First-principles data

formula; space group; case; method; result
Fe17O18; P-1; -; r2SCAN+U+rVV10; "modulus of rigidity (G) 66 GPa; Young modulus 175 GPa"
AlO6ScY2; P2_1/c, No. 14; -; hybrid DFT (HSE06); "calculated smallest direct band-gap energy E_g,dir 6.50 eV; calculated band gap with SOC 6.33 eV; ρ_calc 5.15 g/cm³; energy relative to the most stable decomposition products 43 meV/atom"
Sr3Pd2O5; Immm; -; hybrid DFT (HSE06); calculated energy gap 1.5 eV
ScOs3Be2Al6; P6/mmm; (10-11) surface; DFT (r2SCAN); surface energy 2.0 J/m^2